At the PET-OMATPES, in a cluster expansion on structures that the potential relaxed and DFT didn't level, Ti3Ni3GaSi2 [P-62m] (pair: Ga Si) (remark: or higher) shows a complete disordering temperature (MLIP-based cluster expansion) of 4000 K.